Calculated properties

Within DFT (PBEsol), migration of Mo along a Σ3 [1-10](111) symmetric tilt grain boundary in fcc-Rh (remark: the same calculation in r2SCAN missed its lab check) is found to have a migration barrier of the pair of substitutional Mo and a vacancy on Rh sites (along [1-10]) of 2.07 eV and a migration barrier of the pair of substitutional Mo and a vacancy on Rh sites (along [11-2]) of 2.07 eV.